compound & space group & case & theory & result \\
\hline
SnBiSbTe₄ & - & sheet & PBEsol & wavenumber of the lowest-lying optical phonon at the Brillouin zone centre (negative if imaginary) 28.41 cm^-1 \\
In₂AlAs₂Sb & P3m1 & P = 3 GPa & PET-MAD-S 1.6 (machine-learned potential) & wavenumber of the lowest-lying optical phonon at the Brillouin zone centre (negative if imaginary) 31.83 cm^-1 \\
W₇Ta & P-4m2 & - & EAM (force field) & wavenumber of the lowest-lying optical phonon at the Brillouin zone centre (negative if imaginary) 102.8 cm^-1 \\
Ga2Al2PSb3 & Pm & +1.5% biaxial strain in the (001) plane & PBEsol & wavenumber of the lowest-lying optical phonon at the Brillouin zone centre (negative if imaginary) 42.94 cm^-1 \\
AlGaCO & R3m & - & r²SCAN & wavenumber of the lowest-lying optical phonon at the Brillouin zone centre (negative if imaginary) 152.8 cm^-1 \\
CdSn₄S₅ & I4/mmm & - & SevenNet-l3i5 (machine-learned potential) & wavenumber of the lowest-lying optical phonon at the Brillouin zone centre (negative if imaginary) -95.24 cm^-1 \\
wurtzite SiC & - & biaxial ε∥ = +1.5%, (0001) plane & PET-OMat-S (machine-learned potential) & wavenumber of the lowest-lying optical phonon at the Brillouin zone centre (negative if imaginary) 258.0 cm^-1 \\
Cs₃Cl₂Br & Immm & -3.6% uniaxial deformation along [100] & PBEsol & wavenumber of the lowest-lying optical phonon at the Brillouin zone centre (negative if imaginary) 40.09 cm^-1; mean high-frequency relative permittivity 2.574; long-wavelength index of refraction (isotropic average) 1.604 \\
In₃AsSb₂ & Imm2 & - & PET-MAD-S 1.6 (machine-learned potential) & wavenumber of the lowest-lying optical phonon at the Brillouin zone centre (negative if imaginary) 45.57 cm^-1 \\
ordered W₀.₅Mo₀.₅ & Cmme & (010)-plane biaxial strain: +2%, cell clamped out of plane & MACE-MPA-0 (machine-learned potential) & wavenumber of the lowest-lying optical phonon at the Brillouin zone centre (negative if imaginary) 86.13 cm^-1 \\
Pd₅AlI₂ & - & sheet & PBEsol & wavenumber of the lowest-lying optical phonon at the Brillouin zone centre (negative if imaginary) 60.68 cm^-1 \\
ferroelectric LiTaO₃ & R3c & (0001)-plane biaxial strain: +2.4%, cell clamped out of plane & PBEsol & wavenumber of the lowest-lying optical phonon at the Brillouin zone centre (negative if imaginary) 129.4 cm^-1 \\